BLYP+D3(BJ) gives C6H6BFO2 [P2_1/c] (+2% isotropic strain within the (010) plane) (remark: doubtful) an electron effective mass m* of 3.34 m_0.